At the r2SCAN+rVV10 level, the reaction Si-H* + Cu(hfac)2 → Si-Cu(hfac)* + Hhfac (ligand exchange on a hydrogen-ended surface) on Si(100)-(2×1), with one H on each dimer atom (1.18 nm² cell) (remark: not checked against measurements) shows an adsorption energy before reaction (negative if bound) of -0.86 eV, a reaction energy (from the separated reactants to the separated products) of 0.48 eV, a reaction energy (from the separated reactants to the separated products, at the best site found) of 0.23 eV, a reaction energy (from the separated reactants to the adsorbed products, before desorption) of -0.28 eV and a desorption energy of the gaseous product of 0.76 eV. According to DD-PBE0 on HSE06 geometries, Mg on Al's site next to Y on Al's site in α-Al2O3 (R-3c) (charge 0, spin 1/2, about C1 symmetry) has a net spin on all the Al atoms of -0.02 electrons, a net spin on all the Mg atoms of 0.00 electrons, a net spin on all the O atoms of 1.01 electrons and a net spin on all the Y atoms of 0.01 electrons. At the r2SCAN with HSE06 band edges level, the point defect Er_{Ca} in cubic calcium fluoride CaF2 (Fm-3m) (μ_Er − μ_Er(elemental) = 0 eV, μ_Ca − μ_Ca(elemental) = 0 eV) (remark: the guest's 4f shell is frozen; not checked against measurements) shows a formation energy with Fermi level at valence band top (charge +1) of -6.41 eV, a formation energy with Fermi level at valence band top (charge -1) of 11.83 eV and a formation energy with Fermi level in mid gap of -1.69 eV. At the ωB97M-V/SMD//B3LYP-D4 level, In–Sb bond scission in In(OH)2(H2O)-SbH2, a molecular model of InSb, via acidic hydrolysis with H3O⁺ in water (hydrolysis reaction, 3 additional explicit waters, etchant concentration 1 mol/L) (remark: this method missed its lab check; includes the metal's uptake of water; the metal may hold too few waters) shows a Gibbs energy of the reactant complex relative to the separated reactants (25 °C) of -43.3 kJ/mol, a Gibbs energy of the intermediate relative to the separated reactants (with the bond whole and no new group other than water on the metal, 25 °C) of 29.9 kJ/mol, a Gibbs energy of the second transition state relative to the separated reactants (In-Sb breaks, 25 °C) of 40.9 kJ/mol and a Gibbs energy of the product complex relative to the separated reactants (25 °C) of 15.7 kJ/mol. At the RPBE//r2SCAN+rVV10 level, the reaction NiCl2* + PMe3(g) → NiCl2(PMe3)* at the added Ni atom (originally bonded to 3 Ni) on Ni(111) + adatom (1.30 nm² slab cell) (remark: not checked against measurements; a state may be metastable) shows a reaction energy of the ligand's uptake of -0.72 eV. According to HSE06 on r2SCAN geometries, an O atom (bonded to 2 In and 1 Ga; 2.53 Å from the defect) at an O vacancy holding one H (charge +1; as H on metal; the missing O was bonded to 1 In, 2 Ga and 1 Zn; nearest metals Ga at 1.8 Å, Zn at 1.8 Å, In at 2.2 Å, Ga at 2.9 Å and In at 3.7 Å) in In-Ga-Zn oxide (amorphous, 2:1:1 metal atomic ratio) (remark: such values missed their lab check; a learned potential made the glass; the sign means little, as η is near 1) has a quadrupole coupling C_Q of ¹⁷O of 4.84 MHz. At the r²SCAN level, a Zn atom (bonded to 3 O; to 4 O without the defect; 2.53 Å from the defect) at an O vacancy with one H 2.3 Å away (charge -1; as H on metal; the missing O was bonded to 2 Ga and 1 Zn; the metals nearest to the vacant site are Ga at 1.6 Å, Ga at 1.8 Å, Zn at 2.5 Å, Zn at 2.9 Å and Zn at 3.3 Å) in amorphous gallium zinc oxide with an atomic Ga:Zn ratio of 1:5 (remark: not checked against measurements; a learned potential made the glass; metals trap two of the electrons, and in HSE06 such forms are almost never as stable as charge +1; without the cell's charged background, about 0.2 eV higher per unit of positive charge; with the core hole its sign may differ) shows an initial-state Zn 1s binding-energy shift (relative to its element's mean in the defect-free film) of 0.80 eV and an initial-state Zn 1s binding-energy shift (relative to the same atom without the defect) of 0.88 eV. At the GGA-PBEsol level, Al diffusion along the coincidence interface of Cu(001) with TiN(001) (coincidence-site match of 13:9 surface cells, θ = 33.7°, TiN strain 1.5%, 1.5%) (remark: the same calculation in r2SCAN missed its lab check; an idealized interface) shows an energy of the substitutional Al above the most stable state of Al there of 0.00 eV, an energy of the pair of substitutional Al and a vacancy on Cu sites above the most stable state of Al there of 0.29 eV and an energy of the Al interstitial or interstitialcy above the most stable state of Al there of 0.45 eV. At the DD-PBE0 on HSE06 geometries level, the point defect W_{i} in gallium nitride GaN (charge +1, spin 1/2, about Cs symmetry, nucleus: W with 3 N at 1.81 to 2.16 Å and 4 Ga at 2.34 to 2.71 Å, part of the defect and with the most spin) (remark: transition-metal guests' couplings missed their lab check; the orbital term is left out, and may be large; the isotropic part lacks core polarization) shows an axial ¹⁸³W hyperfine coupling b (A∥ = a + 2b) of 10.8 MHz. At the transition-state theory on r2SCAN+rVV10 level, the reaction O-H* + O-Mg(C5H5)* → (O)2Mg* + CpH (later ligand exchange; following O-H* + MgCp2 → O-Mg(C5H5)* + CpH; the grafted Mg is bonded to two O and one OH of the surface) on hydroxylated m-HfO2(001) (7.6 bridging OH nm⁻²) (A_cell = 1.06 nm²) (remark: this method missed its lab check on barriers; the products lie above the transition state) shows a log10 of the rate constant of crossing the barrier in s⁻¹ (100 °C) of -4.7, a log10 of the rate constant of crossing the barrier in s⁻¹ (200 °C) of -1.1, a log10 of the rate constant of crossing the barrier in s⁻¹ (300 °C) of 1.3 and a log10 of the rate constant of crossing the barrier in s⁻¹ (400 °C) of 3.0. According to r2SCAN+rVV10, In/Y co-doped rocksalt AlN with 8.33% In and 8.33% Y on the cation sites (unstressed, disorder represented by a single Al40In4Y4N48 quasirandom cell) has a volume per cation site of 18.43 Å³. At the r²SCAN level, the point defect Be_{B} in hexagonal hafnium boride HfB2 (P6/mmm) (remark: not checked against measurements; may not be converged with the cell's size) shows a solution energy (against bulk Be and bulk B) of 0.71 eV. According to r2SCAN-D4//ωB97X-D3(BJ), the product complex of the gas-phase ligand exchange Cu(dmap)2 + AlCl3 → Cu(dmap)Cl + Al(dmap)Cl2 (doublet; dmap: 1-dimethylamino-2-propoxide) (remark: not checked against measurements) has an enthalpy at 298 K relative to the separated reactants of -313.6 kJ/mol. According to r²SCAN, the point defect Zn_{Y} in bixbyite Y2O3 (Y sublattice position coordinated by 6 O atoms, mean separation 2.28 Å, total spin magnetization 0 μB (charge state -1), 1 μB (charge state -2)) (remark: it has rearranged away from the named sites; one charge is never the lowest (negative U); one charge would lose its carrier to a band; the host itself traps this carrier about as well; this method missed its lab check) has a transition level above valence band (-1/-2) of 4.80 eV and a transition level below conduction band (-1/-2) of -0.13 eV. According to r2SCAN molecular dynamics, a lattice Se atom given an initial recoil energy in tungsten selenide WSe2 (2H polytype, bonded to 3 W, 150-atom supercell at 0 K, r2SCAN+rVV10 lattice, recoil along [0.8 -1 0.2 -0.14], 60° off a bond direction, passing 1.5 Å from the Se atom 3.0 Å ahead, single trajectory at 15.7 eV recoil) (remark: may be off, as a trajectory didn't conserve energy well) has a potential energy over the perfect crystal's (at 62.92 fs) of 9.02 eV, a potential energy over the perfect crystal's (at 91.9 fs) of 11.97 eV, a potential energy over the perfect crystal's (at 141.38 fs) of 11.52 eV, a potential energy over the perfect crystal's (at 209.96 fs) of 10.53 eV, a potential energy over the perfect crystal's (at 314.96 fs) of 11.01 eV and a potential energy over the perfect crystal's (at 464.96 fs) of 10.15 eV. According to B3LYP-D4/C-PCM, the silicon nitride cluster model Si(OH)3-NHSiH3 in the second intermediate state of its Si–N bond-breaking reaction with aqueous OH⁻ (2 further explicit waters, etchant at 1 mol/L, associative path; at this point: adduct) has a Si-N distance (bond to the leaving group) of 2.069 Å.